Simulation summary

- gaseous Al(Si(OSiH3)3)(CH3)2: ωB97X-D3(BJ) electric dipole moment 1.64 D
- an isolated pair of neutral P and Pt atoms, lowest electronic state found, positive if the Pt end is positive: scalar-relativistic r²SCAN dipole moment at R = 0.6 Å 1.23 D, dipole moment at R = 0.7 Å 2.48 D, dipole moment at R = 0.8 Å 2.91 D, dipole moment at R = 0.9 Å -0.42 D, dipole moment at R = 1 Å -0.16 D, dipole moment at R = 1.1 Å 0.08 D
- gaseous Pt(SiH3)2Cl2(CO): ωB97X-D3(BJ) (remark: a species has a lower, rearranged form) electric dipole moment 5.55 D
- gaseous ReO3(OEt): PBE0-D3(BJ) molecular dipole moment 4.54 D, E_HOMO -9.42 eV, computed E_gap (HOMO-LUMO) 6.85 eV, zero-point vibrational energy 211.6 kJ mol⁻¹, S°_298 396 J/(mol K), harmonic wavenumber of the strongest infrared band 1021 cm^-1
- free pair of neutral titanium and rhenium atoms, lowest-energy state found, μ > 0 for Re(δ+) polarity: scalar-relativistic r²SCAN dipole moment at R = 0.3 Å -0.48 D, dipole moment at R = 0.35 Å 0.51 D, dipole moment at R = 0.4 Å 1.22 D, dipole moment at R = 0.45 Å -1.62 D, dipole moment at R = 0.5 Å 3.08 D, dipole moment at R = 0.6 Å -1.00 D
- free pair of neutral magnesium and rhenium atoms, lowest-energy state found, μ > 0 for Re(δ+) polarity: scalar-relativistic r²SCAN dipole moment at R = 2 Å -1.47 D, dipole moment at R = 2.2 Å 0.16 D, dipole moment at R = 2.4 Å -0.03 D, dipole moment at R = 2.6 Å -0.27 D
- an isolated pair of neutral Ar and Ni atoms, lowest electronic state found, positive if the Ni end is positive: scalar-relativistic r²SCAN dipole moment at R = 0.2 Å 1.04 D, dipole moment at R = 0.25 Å -4.64 D, dipole moment at R = 0.3 Å -4.09 D, dipole moment at R = 0.35 Å -4.06 D, dipole moment at R = 0.4 Å -4.08 D, dipole moment at R = 0.45 Å -3.98 D
- gaseous GaHMe, name: hydrido(methyl)gallium: ωB97M-V without VV10//ωB97X-D3(BJ) electric dipole moment 0.68 D
- gaseous ZnBr2: PBE0-D3(BJ) μ 0.00 D, E_HOMO -8.56 eV, computed ΔE_HOMO-LUMO 6.74 eV, ZPE 4.8 kJ mol⁻¹, absolute entropy at 298 K and standard pressure 295 J/(mol K)
- gaseous Pt(N(CH3)2)Cl(CO)2: ωB97X-D3(BJ) electric dipole moment 3.55 D
- free pair of neutral manganese and platinum atoms, lowest-energy state found, μ > 0 for Pt(δ+) polarity: scalar-relativistic r²SCAN dipole moment at R = 0.7 Å -1.98 D, dipole moment at R = 0.8 Å -1.82 D, dipole moment at R = 0.9 Å -1.79 D, dipole moment at R = 1 Å -1.71 D, dipole moment at R = 1.1 Å -1.42 D, dipole moment at R = 1.2 Å 0.85 D
- gaseous InMe(SH), name: methyl(sulfanyl)indium: ωB97M-V without VV10//ωB97X-D3(BJ) electric dipole moment 2.10 D